Simulation summary

Q: What does r²SCAN+rVV10 give for the (110) surface of NbFeIrAl (space group F-43m) (6.4 Å film)?
A: The net magnetization is 0.43 μB/atom.

Q: What does r²SCAN+SOC give for the Mg<sub>Ta</sub> defect in V<sub>2</sub>Ta Laves phase (space group Fd-3m) (sublattice concentration 1/8)?
A: The substitution energy E<sub>sub</sub> is 2.30 eV.

Task: estimate the HSE03 result for a (1 1 0)-oriented In<sub>5</sub>AgMg<sub>4</sub> surface (space group P4/mmm) (6.8 Å thick layer).
Answer: calculated E<sub>g</sub> 0.00 eV

Task: estimate the HSE06 result for the Zr<sub>Ta</sub> defect in ordered KTa<sub>0.75</sub>Nb<sub>0.25</sub>O<sub>3</sub> (space group Im-3m) (sublattice concentration 1/6).
Answer: calculated largest spacing between adjacent energy levels near the Fermi level 3.076 eV, calculated energy of the lowest unoccupied state relative to the highest occupied state 0.000 eV and largest single-site spin moment (m<sub>max</sub>) 0.072 Bohr magnetons

Task: estimate the rMS-RPBEl result for Bi<sub>2</sub>ScSe<sub>2</sub>S<sub>2</sub>Cl (space group Cm) (remark: doubtful: it includes the strain energy of another functional's geometry).
Answer: ScBi<sub>2</sub>S<sub>4</sub>Cl–ScBi<sub>2</sub>Se<sub>4</sub>Cl mixing energy (C2/m endmembers as reference) 3.542 meV atom⁻¹

Task: estimate the r2SCAN result for the As<sub>S</sub> defect (next to 1 Hf, 1 Sn and 1 Zr) in ordered Hf<sub>0.5</sub>Zr<sub>0.5</sub>SnS<sub>4</sub> (space group C2/m) (sublattice concentration 1/32).
Answer: substitution energy E<sub>sub</sub> 2.56 eV

Q: What does PBEsol give for Li17CoO18 (space group Cm) (close pair) (remark: doubtful: two programs disagree under PBEsol)?
A: The defect–defect interaction energy (negative if attractive) is -3.656 eV.

Q: What does rVV10+SOC give for ZnZr<sub>2</sub>HfP (space group Cmc2<sub>1</sub>) (remark: doubtful: it relaxed to a cell whose proportions differ from the given one's by over 8%)?
A: The formation energy is -0.59 eV atom⁻¹.

Task: estimate the LDA result for the Hf<sub>Ca</sub> defect in Ir<sub>2</sub>NbTiCa (space group I-4m2) (sublattice concentration 1/5).
Answer: density of electronic states g(E) within roughly 0.4 eV on either side of the Fermi level 0.669 states/eV per atom

Q: What does r2SCAN give for RhKCs<sub>2</sub>Cl<sub>6</sub> (space group Fm-3m)?
A: The hole effective mass (harmonic mean over directions) is 3.990 m_e.

Q: What does HSE06 give for fluorite-type PtSn2 (space group Fm-3m)?
A: The density of electronic states g(E) within roughly 0.4 eV on either side of the Fermi level is 0.279 states/eV per atom.

Q: What does TM give for Ru substituting for Ti in Ti2C (space group I41/amd) (1 in 16)?
A: The density of electronic states g(E) within roughly 0.4 eV on either side of the Fermi level is 0.674 states/eV per atom.

Task: estimate the HSE06 result for the (11-20) surface of HgZn3S3Se (space group R3m) (9.8 Å film).
Answer: average nearest-neighbor distance ⟨d<sub>NN</sub>⟩ 2.346 Å, z<sub>max</sub> − z<sub>min</sub> of the slab's atomic positions 8.678 Å and minimum interatomic distance 2.256 Å

Task: estimate the r2SCAN result for the (111) surface of TmPt3 (space group Pm-3m) (4.7 Å film) (remark: doubtful).
Answer: density of electronic states g(E) within roughly 0.2 eV on either side of the Fermi level 2.311 states/eV per atom

Task: estimate the r2SCAN result for Au substituting for Pb (site 2 of 2) in Pb3Sn2HgSe6 (space group P-1) (1 in 9) (remark: doubtful: this method may have relaxed the cell to another structure than the given one).
Answer: density of electronic states g(E) within roughly 0.4 eV on either side of the Fermi level 0.227 states/eV per atom

Q: What does PBEsol give for the (110) surface of LaZnAl (space group C2/m) (7.9 Å film)?
A: The density of electronic states g(E) within roughly 0.2 eV on either side of the Fermi level is 0.866 states/eV per atom.

Task: estimate the TPSSh result for the Si<sub>P</sub> defect (site 5 of 5) in Al<sub>2</sub>In<sub>4</sub>P<sub>5</sub>Sb (space group P1) (sublattice concentration 1/10) (remark: doubtful: differences from other cells or methods may come from unequal k-meshes, smearings or other settings).
Answer: calculated largest spacing between adjacent energy levels near the Fermi level 0.768 eV, net μ<sub>spin</sub> per cell 0.000 Bohr magnetons and largest single-site spin moment (m<sub>max</sub>) 0.000 Bohr magnetons

Q: What does r2SCAN give for the V<sub>P</sub><sup>0</sup> defect (next to 4 Nb and 2 Ta) in ordered Ta<sub>0.5</sub>Nb<sub>0.5</sub>As<sub>0.5</sub>P<sub>0.5</sub> (space group Pc) (cell size N<sub>atoms</sub> = 32)?
A: The calculated energy of the lowest unoccupied state relative to the highest occupied state is 0.000 eV.

Q: What does r2SCAN give for the (101) surface of MoCuAl4 (space group P4/mmm) (10.1 Å film)?
A: The average nearest-neighbor distance ⟨d<sub>NN</sub>⟩ is 2.478 Å, the z<sub>max</sub> − z<sub>min</sub> of the slab's atomic positions is 8.161 Å and the minimum interatomic distance is 2.413 Å.

Q: What does r²SCAN+SOC give for the V<sub>Ag</sub><sup>0</sup> defect (site 3 of 3) in In<sub>8</sub>CuAg<sub>3</sub> (space group P422) (pure-element reservoirs, 24-atom supercell) (remark: doubtful: it includes the strain energy of another functional's geometry)?
A: The energy of formation is 0.42 eV.

Task: estimate the TM result for a (1 0 1)-oriented SrRbSb surface (space group P4/nmm) (9.3 Å thick layer).
Answer: electron affinity 1.64 eV

Q: What does HISS give for a sheet of SnPtS2Se2 (space group Cm) (2 layers) (remark: doubtful)?
A: The ionization energy is 5.92 eV.

Q: What does PBEsol give for a (1 1 0)-oriented Cu<sub>2</sub>Ni<sub>3</sub>Co surface (space group P4mm) (7.0 Å thick layer)?
A: The density of electronic states g(E) within roughly 0.2 eV on either side of the Fermi level is 1.311 states/eV per atom and the largest single-site spin moment (m<sub>max</sub>) is 1.887 Bohr magnetons.

Task: estimate the r²SCAN+rVV10 result for the (11-20) surface of RbMnVCl6 (space group P312) (12.6 Å film).
Answer: largest single-site spin moment (m<sub>max</sub>) 4.549 Bohr magnetons